SrSn2Te3 (Pmc21), In substituting for Sn (6-fold site), 1 in 8 by r2SCAN -> lattice constant a 4.367 Å, unit-cell edge length b 11.88 Å, unit cell dimension c 7.880 Å, mean distance between the dopant and its 6 nearest neighbours 3.269 Å, relative change in volume per atom -1.035 %
La5As4Bi (I4/mmm) by r2SCAN -> lattice constant a 4.458 Å, unit cell dimension c 31.43 Å, density ρ 6.395 g/cm^3, mean nearest-neighbor separation 3.084 Å, minimum distance between any two atoms 3.040 Å
Ba2CaAu (P4mm) by r2SCAN -> lattice constant a 3.935 Å, unit cell dimension c 10.73 Å
YIrSi3 (I4mm), silicon-site arsenic (5-fold site), 1 in 15 by r2SCAN -> lattice constant a 4.194 Å, unit cell dimension c 9.793 Å, mean distance between the dopant and its 5 nearest neighbours 2.641 Å, relative change in volume per atom 1.078 %
MnFe2Ni3 (P4/mmm) by PBEsol -> lattice constant a 2.450 Å, unit cell dimension c 21.31 Å
Ga2SSe2 (I41md) by r2SCAN -> lattice constant a 7.006 Å, unit cell dimension c 11.27 Å
Sc3ZrSn2N2 (P3m1), zirconium-site niobium, 1 in 4 by r2SCAN -> lattice constant a 3.275 Å, unit cell dimension c 14.50 Å, mean distance between the dopant and its 3 nearest neighbours 2.293 Å, relative change in volume per atom -1.005 %
Hf2PSe2 (R-3m), hafnium-site zirconium, 1 in 14 by r2SCAN+D3(BJ) -> lattice constant a 3.697 Å, unit cell dimension c 27.60 Å, mean distance between the dopant and its 6 nearest neighbours 2.659 Å, relative change in volume per atom 0.151 %
Ti5ZnGa2 (C2/m), zinc-site gold, 1 in 4 by r2SCAN -> lattice constant a 5.662 Å, unit-cell edge length b 5.662 Å, unit cell dimension c 8.413 Å, mean distance between the dopant and its 12 nearest neighbours 2.876 Å, relative change in volume per atom 0.519 %
Sr5Ir3O12 (P-62m), Mo substituting for Ir, 1 in 6 by r2SCAN (remark: doubtful: the cells may be in different spin or electronic states, so their differences needn't come from the stated change) -> lattice constant a 9.848 Å, unit cell dimension c 3.288 Å, mean distance between the dopant and its 6 nearest neighbours 2.003 Å, relative change in volume per atom 0.893 %
La4HfAs5 (I4), arsenic-site tin (next to 2 Hf and 4 La), 1 in 15 by PBEsol -> lattice constant a 9.423 Å, unit cell dimension c 5.985 Å, mean distance between the dopant and its 6 nearest neighbours 3.049 Å, relative change in volume per atom 1.146 %
In3Ga5P8 (Fmm2) by r2SCAN -> lattice constant a 7.928 Å, unit-cell edge length b 7.931 Å, unit cell dimension c 22.54 Å